clean β-Ga₂O₃(010) surface, O atom (bonded to H and C, and to Ga of the surface; donating an H bond to O) of intact adsorbed MeOH, adsorbate coverage of 0.73 per nm² by HSE06 ΔSCF on r²SCAN+rVV10 geometries (remark: its lab check passed, but had no case like this; the surface is metastable, as it has a lower form) -> O 1s binding energy (referenced to the vacuum level of the adsorbate-free surface, calibrated to one measured line) 539.01 eV, O 1s BE shift from the substrate signal 2.72 eV
gas-phase dissociative ionization e⁻ + PtMe2(PMe3) → PtMe(PMe3)⁺ + CH3 + 2 e⁻ by B2GP-PLYP-D3(BJ)//ωB97X-D3(BJ) (remark: not checked against measurements) -> thermochemical threshold at 0 K 8.32 eV
Si₃N₄/GaN system (polar GaN orientations), N dangling bond (backed by two Si and one Ga) (charge 0; spin moment 1 μB; 1.1 Å into the amorphous Si3N4 from the interface at the Ga face (0001) of GaN; nearest its centre are N at 0.0 Å, Si at 1.8 Å and Si at 1.8 Å) in a stack by PBEsol on HSE06 geometries (remark: atoms' shifts narrowly missed their lab check; one small model of the interface) -> initial-state N 1s binding energy shift due to the defect, for a single atom 2.8 Å from the defect centre -0.04 eV, average initial-state N 1s BE shift due to the defect for the 2 atoms in the lower-valued of 2 groups 2.9 Å from its center -0.07 eV, defect-induced N 1s core-level binding energy shift (initial-state approximation, single atom at 2.9 Å from the defect centre, higher-valued of 2 groups there) 0.00 eV, initial-state N 1s binding energy shift due to the defect, for a single atom 3.0 Å from the defect centre -0.03 eV, initial-state Si 2p binding energy shift due to the defect, for a single atom 3.1 Å from the defect centre 0.01 eV, initial-state N 1s binding energy shift due to the defect, for a single atom 3.1 Å from the defect centre -0.04 eV
amorphous phase of La₂Si₂O₇, reaction Si-O + NH3 → Si-NH2 + H-O of one molecule with one Si-O bond, one typical bond, r(Si–O) = 1.71 Å, CN(attacked Si) = 4 O, CN(leaving O) = 2 Si + 1 La, θ at O = 88°, 127° relative to the bond by rev-vdW-DF2 on r²SCAN+rVV10 geometries (remark: barely checked against measurements; a learned potential made the glass; other bonds change too; probably about 0.2 eV too low, to judge by coupled cluster on molecules; the search is unsure in glasses with a metal; the highest of 2 saddles; includes the molecule's move from another atom, where it may react more easily; a higher saddle may lie on the way) -> reaction barrier measured from the molecule's most stable state beside the bond 1.40 eV
an extra Be atom in fluorosilicate glass (SiOF) with 7% F, charge 0, mean over cells' lowest sites by DD-PBE0 on r²SCAN geometries (remark: not checked against measurements; the glass is a bond-switching model) -> insertion energy relative to an isolated Be atom -2.79 eV
an α-In2Se3-type monolayer of In2Te3, in a form with sixfold metals and the middle anion off-centre, on the polar form's lattice by PBEsol (remark: not checked against measurements; the gap closes away from the polar form, so it's sensitive to the k-mesh) -> energy relative to the polar form 27.18 meV per 5-atom cell
NH₂/NH-terminated β-Si₃N₄(0001) with 6.0 NH₂ nm⁻² and 6.0 NH nm⁻², N atom (in a molecule with no bond to the surface; bonded to 2 C and Mo; accepting an H bond from N; one of 2 alike) of intact adsorbed Mo(NtBu)2(NMe2)2, adsorbate coverage of 0.67 per nm² by r²SCAN+rVV10 -> d_min(N–C) 1.45 angstrom, longest N–C bond 1.46 angstrom, d_N-Mo 1.98 angstrom, acceptor···H separation in the H bond accepted from N–H 2.30 angstrom, z − z(top heavy atom of the adsorbate-free surface) 3.0 angstrom
the reaction Mo(C6H6)2* → Mo(C6H6)* + C6H6* on Mo(110) precovered with 4.6 NH per nm², 1.75 nm² cell by harmonic transition-state theory on rev-vdW-DF2 (remark: this method missed its lab check on clean surfaces' barriers; any barrier to entering the layer is left out; the saddle is mainly another motion than the bond's breaking; may be too fast, as any rise to the separated fragments isn't counted) -> log10(reaction probability per collision from the gas) at 300 °C, site blocking by the layer ignored -0.7
CHCC(O)O on Ir(100) by rev-vdW-DF2 (remark: this method missed its lab check) -> formation energy w.r.t. CH₄(g) + H₂O(g) + H₂(g) 3.59 eV
polar orthorhombic (Pca21) ZrO2 with Mg on 3.12% of the cation sites and Mo on 3.12% of the cation sites, stress-free, one quasi-random Zr30MgMoO64 cell, uniform polarization reversal with oxygen crossing the cation planes, through Pbcm by PBEsol (remark: not checked against measurements) -> ferroelectric switching barrier 130.2 meV per formula unit, energy of the switched state relative to the initial state, with the dopant sites unchanged -1.0 meV per formula unit, spontaneous polarisation along c, taken as half the switched charge 67.9 μC/cm2
AlAs (space group F-43m) doped with 6.8×10²⁰ cm⁻³ C occupying 3.12% of the Al sublattice, non-SOC calculation, ordered array of neutral impurities, host at its undoped r2SCAN lattice constants by LAK on r²SCAN geometries (remark: not checked against measurements) -> fraction of the conduction band edge state on carbon 5.6 %, Ec(minority spin) − Ec(majority spin) 0.043 eV
Ge(100)-(2×1), with one H on each dimer atom, etch step (*Ge)2(*GeH)GeH + N2O(g) → (*Ge)2GeH-O-*GeH + N2(g) (N2O inserting O into the Ge-Ge dimer bond), 1.28 nm² cell by rev-vdW-DF2//r²SCAN+rVV10 (remark: not checked against measurements) -> energy of adsorption before reaction (negative = favourable) -0.14 eV, energy of reaction for infinitely separated reactants and products -2.65 eV, reaction energy from separated reactants to adsorbed products -2.75 eV, desorption energy E_des of the volatile product 0.10 eV
the aqueous cleavage of the Mo-O bond of MoO2(OH)-OMoO2OH (a cluster model of MoO3) by acid hydrolysis with H3O⁺, 4 further explicit waters, etchant at 1 mol/L, hydrolysis by r²SCAN-D4/SMD//B3LYP-D4 (remark: this method missed its lab check; the change with temperature is unreliable; the metal has fewer neighbors than in many solids, so may react far more easily than its film; the metal may hold too few waters; ωB97M-V's barriers on metals are below measured ones; forms with a further bridge, which can be much lower, were left out) -> base-10 logarithm of the per-bond Eyring rate in s⁻¹ at 80 °C and an etchant concentration of 1 mol L⁻¹ 3.9, base-10 logarithm of the per-bond Eyring rate in s⁻¹ at 160 °C and an etchant concentration of 1 mol L⁻¹ 3.6
bulk Al2O3 (R-3c), etch reaction 1/2 Al2O3(s) + 3 HCl(g) + N2H4(g) → AlCl3(N2H4)(g) + 1.5 H2O(g) by r²SCAN+rVV10 -> ΔE_overall per atom removed -0.27 eV
cubic CdMg₃Te₄ (P-43m, #215), Sn dopant on a Mg site (Sn_Mg), alloy with ordered site occupancies by DD-RSH-CAM -> zero-phonon line (ZPL) for electron capture at q = +1 1.73 eV, relaxation energy for electron capture in charge state +1 0.38 eV, mean phonon energy Eph for capture of an electron by the +1 charge state 19 meV, HR factor S, lower limit (e⁻ capture, charge state +1) 19.4, classical energy barrier to non-radiative electron capture by the defect in charge state +1 1.22 eV, luminescence band maximum for radiative capture of an electron by the defect with charge +1 1.36 eV
unpassivated InAs(110) surface, reaction Ti(NMe2)4 → Ti(NMe2)3* + NMe2* (dissociative adsorption), A = 1.57 nm² per surface cell by RPBE//r²SCAN+rVV10 (remark: not checked against measurements) -> ΔE_ads before reaction (negative if bound) 0.60 eV, E(product) − E(separated reactants) 1.12 eV
a-ZrO₂/a-Al₂O₃ stack, O atom (bonded to 3 Al at 1.72 to 1.82 Å; 2.3 Å from the defect's centre; 2.6 Å into the amorphous Al2O3 from the interface) at an O vacancy (charge 0; 4.2 Å into the amorphous Al2O3 from the interface) in a stack by PBEsol ΔSCF on HSE06 geometries (remark: atoms' shifts narrowly missed their lab check; one small model of the interface; includes this model's interface dipole) -> O 1s CLS vs. mean BE inside defect-free a-ZrO₂ 0.99 eV, initial-state O 1s CLS vs. the mean line of the defect-free a-ZrO₂ interior -0.07 eV, O 1s binding energy shift arising from final-state effects, relative to the average line inside the amorphous ZrO₂ in the absence of the defect 1.06 eV
polar Pca2₁ Hf₀.₅Zr₀.₅O₂ containing Y on 12.5% of cation sites together with compensating O-site vacancies on 3.12% of O sites, (111)-oriented film at +2% epitaxial strain, biaxial, one Hf₁₄Zr₁₄Y₄O₆₂ special quasirandom structure, uniform switching through the Pbcm phase, oxygen ions passing through the cation planes by PBEsol (remark: not checked against measurements; the polar phase is strongly distorted) -> ferroelectric switching barrier 180.7 meV per formula unit, energy of the switched state relative to the initial state, with the dopant sites unchanged 16.3 meV per formula unit, spontaneous polarisation along c, taken as half the switched charge 73.9 μC/cm2
Ge,Ce-codoped polar orthorhombic Hf₀.₅Zr₀.₅O₂ (Pca2₁) with 3.12% Ge and 3.12% Ce on the cation sites, cell and ions relaxed to zero stress, single Hf₁₅Zr₁₅GeCeO₆₄ SQS cell, single-domain state, 1 along the long axis, 3 along P measured from the fluorite phase by r²SCAN (remark: not checked against measurements) -> piezoelectric charge coefficient (d33) -1.9 pm/V, piezoelectric charge coefficient (d31) -4.8 pm/V, piezoelectric charge coefficient (d32) -2.1 pm/V, piezoelectric charge coefficient (d15) -4.3 pm/V, piezoelectric charge coefficient (d24) 8.6 pm/V, d33,f (clamped film, along c) -3.83 pm/V
amorphous SiOCN containing 11 atomic percent hydrogen (modeled as Si₄₀O₄₀N₁₈C₁₀H₁₄), reaction Si-C + HCl → Si-Cl + H-C of one molecule with one Si-C bond, typical bond, 1.88 Å, Si bonded to 2 O, 1 N, 1 C, leaving C to 4 Si at 105°, 111° and 122° from the bond by rev-vdW-DF2 on r²SCAN+rVV10 geometries (remark: the same calculation in r2SCAN+rVV10 missed its lab check on reaction energies; the glass is a bond-switching model) -> energy change on reaction, starting from the free gas and the gas-free glass (negative when favoured) 0.68 eV
cubic Al₃As₄In (P-43m, #215), Cr dopant on an In site (Cr_In), alloy with ordered site occupancies by r²SCAN -> number of unpaired electrons (q = +1) 2, number of unpaired electrons (q = 0) 3, number of unpaired electrons (q = -1) 4, number of unpaired electrons (q = -2) 5, μ_Cr in the PAW sphere at defect charge state q = +1 2.62 μB, μ_Cr in the PAW sphere at defect charge state q = 0 2.95 μB
amorphous 1:4:1 indium-gallium-zinc oxide, O atom (neighbours Ga at 1.89 Å (which has 5 O), Ga at 2.01 Å (6 O), In at 2.22 Å (5 O)), pristine structure from quench run 2, 1 eV line broadening, absolute energy scale set by the measured peak of ZnO by LAK with a full core hole on r²SCAN geometries (remark: not checked against measurements; a learned potential made the glass) -> absolute height of the 1st of 3 peaks in the oxygen K-edge absorption spectrum 1.00 Mb, oxygen K-edge photoabsorption cross section at peak 2 of 3 0.79 Mb, oxygen K-edge X-ray absorption cross section at peak 3 of 3 0.73 Mb
amorphous In-Zn-O with In:Zn = 1:1, In atom (with a share of the trapped electrons; neighbours O at 2.12, 2.13, 2.14 and 2.24 Å; nearest metal Zn at 2.66 Å; 3.12 Å from the defect) at interstitial H (charge -1; as a hydroxyl; nearest metals In at 2.5 Å, In at 2.7 Å, In at 2.8 Å, In at 2.8 Å and In at 3.1 Å) by r²SCAN (remark: not checked against measurements; a learned potential made the glass; it may ionize in a larger cell; metals trap two of the electrons, and in HSE06 such forms are almost never as stable as charge +1; without the cell's charged background, about 0.2 eV higher per unit of positive charge; with the core hole its sign may differ) -> initial-state contribution to the In 1s binding energy shift from the average over In atoms in the defect-free film 0.01 eV, initial-state indium 1s core-electron binding energy minus that of the same atom without the defect 0.01 eV
Ni2Al3 (P-3m1), Si on Al's site, the lowest of the inequivalent sites by RPBE on r²SCAN geometries (remark: not checked against measurements) -> solution energy of Si relative to bulk Si and bulk Al 0.12 eV